Within DFT (r2SCAN), BiMgO2F (P4mm) (remark: signs depend on the cell's orientation) is found to have a piezoelectric coefficient e15 of 1.13 C m⁻², a piezoelectric coefficient e31 of 0.09 C m⁻² and a piezoelectric coefficient e33 of 1.01 C m⁻².

Within r²SCAN and HSE06, Gd3Lu5O12 (P1, no. 1) (remark: signs depend on the cell's orientation) is found to have a piezoelectric coefficient e21 of 0.00 C m⁻², a piezoelectric coefficient e22 of -0.01 C m⁻², a piezoelectric coefficient e23 of 0.06 C m⁻², a piezoelectric coefficient e24 of 0.01 C m⁻², a piezoelectric coefficient e25 of 0.01 C m⁻² and a piezoelectric coefficient e26 of 0.03 C m⁻².

Within r²SCAN+U and HSE06, V4Mo2O13 (P1, no. 1) (remark: signs depend on the cell's orientation) is found to have a piezoelectric coefficient e31 of 0.02 C m⁻², a piezoelectric coefficient e32 of -0.14 C m⁻², a piezoelectric coefficient e33 of 0.61 C m⁻², a piezoelectric coefficient e34 of -0.25 C m⁻², a piezoelectric coefficient e35 of 0.30 C m⁻² and a piezoelectric coefficient e36 of -0.19 C m⁻².

ordered ZnSe0.5S0.5 (P-4m2, no. 115) was studied in DFT (r2SCAN) (remark: signs depend on the cell's orientation), where its piezoelectric coefficient e15 equals 0.06 C m⁻² and its piezoelectric coefficient e31 equals 0.06 C m⁻².

CaGeN2 (I-42d, no. 122) was studied in DFT (r2SCAN) (remark: signs depend on the cell's orientation), where its piezoelectric coefficient e14 equals 0.57 C m⁻² and its piezoelectric coefficient e36 equals 3.32 C m⁻².

Sr3FeMoO7 (I4mm, no. 107) was studied in r²SCAN+U and PBEsol+U (remark: signs depend on the cell's orientation), where its piezoelectric coefficient e15 equals 2.22 C m⁻², its piezoelectric coefficient e31 equals 0.00 C m⁻² and its piezoelectric coefficient e33 equals -1.29 C m⁻².

Within r²SCAN+rVV10 and r²SCAN, Sr3P4 (Fdd2, no. 43) (remark: signs depend on the cell's orientation) is found to have a piezoelectric coefficient e15 of 0.04 C m⁻², a piezoelectric coefficient e24 of -0.06 C m⁻², a piezoelectric coefficient e31 of 0.08 C m⁻², a piezoelectric coefficient e32 of 0.06 C m⁻² and a piezoelectric coefficient e33 of 0.21 C m⁻².

ZnAl4As4Se (R3m, no. 160) was studied in DFT (r2SCAN) (remark: signs depend on the cell's orientation), where its piezoelectric coefficient e15 equals 0.05 C m⁻², its piezoelectric coefficient e22 equals 0.05 C m⁻², its piezoelectric coefficient e31 equals 0.07 C m⁻² and its piezoelectric coefficient e33 equals 0.00 C m⁻².

ordered AgTe0.5Se0.5S (Cc, no. 9) was studied in r²SCAN+rVV10 and r²SCAN (remark: signs depend on the cell's orientation), where its piezoelectric coefficient e31 equals 0.56 C m⁻², its piezoelectric coefficient e32 equals 0.68 C m⁻², its piezoelectric coefficient e33 equals 0.91 C m⁻² and its piezoelectric coefficient e35 equals -0.14 C m⁻².

Within DFT (r2SCAN), Sb6O7(SO4)2 (Ccc2, no. 37) (remark: signs depend on the cell's orientation) is found to have a piezoelectric coefficient e15 of -0.38 C m⁻², a piezoelectric coefficient e24 of -0.83 C m⁻², a piezoelectric coefficient e31 of -0.54 C m⁻², a piezoelectric coefficient e32 of -1.11 C m⁻² and a piezoelectric coefficient e33 of -1.44 C m⁻².

Ba3Si6O9N4 (P3, no. 143) was studied in DFT (r2SCAN) (remark: signs depend on the cell's orientation), where its piezoelectric coefficient e11 equals -0.02 C m⁻², its piezoelectric coefficient e14 equals 0.02 C m⁻², its piezoelectric coefficient e15 equals 0.21 C m⁻², its piezoelectric coefficient e22 equals -0.06 C m⁻², its piezoelectric coefficient e31 equals 0.00 C m⁻² and its piezoelectric coefficient e33 equals -0.23 C m⁻².

Within r²SCAN+rVV10 and r²SCAN, AgMgGaTe3 (Cm) (remark: signs depend on the cell's orientation) is found to have a piezoelectric coefficient e31 of 0.03 C m⁻², a piezoelectric coefficient e32 of 0.00 C m⁻², a piezoelectric coefficient e33 of -0.08 C m⁻² and a piezoelectric coefficient e35 of -0.04 C m⁻².

Within r²SCAN+U and HSE06, AlCrMoO6 (P42nm, no. 102) (remark: signs depend on the cell's orientation) is found to have a piezoelectric coefficient e15 of -0.59 C m⁻², a piezoelectric coefficient e31 of -0.32 C m⁻² and a piezoelectric coefficient e33 of -0.15 C m⁻².

MgZn2S3 (Cmc21, no. 36) was studied in DFT (r2SCAN) (remark: signs depend on the cell's orientation), where its piezoelectric coefficient e15 equals 0.15 C m⁻², its piezoelectric coefficient e24 equals 0.14 C m⁻², its piezoelectric coefficient e31 equals 0.19 C m⁻², its piezoelectric coefficient e32 equals 0.20 C m⁻² and its piezoelectric coefficient e33 equals -0.35 C m⁻².

ordered PbZr0.8Ti0.2O3 (Cm, no. 8) was studied in DFT (r2SCAN) (remark: signs depend on the cell's orientation), where its piezoelectric coefficient e11 equals 3.04 C m⁻², its piezoelectric coefficient e12 equals 1.57 C m⁻², its piezoelectric coefficient e13 equals -0.83 C m⁻², its piezoelectric coefficient e15 equals 0.49 C m⁻², its piezoelectric coefficient e24 equals -1.44 C m⁻² and its piezoelectric coefficient e26 equals 3.91 C m⁻².

Within DFT (r2SCAN), ordered Mg0.125Zn0.875O (Cm, no. 8) (remark: signs depend on the cell's orientation) is found to have a piezoelectric coefficient e31 of 0.00 C m⁻², a piezoelectric coefficient e32 of -0.01 C m⁻², a piezoelectric coefficient e33 of 0.01 C m⁻² and a piezoelectric coefficient e35 of -0.49 C m⁻².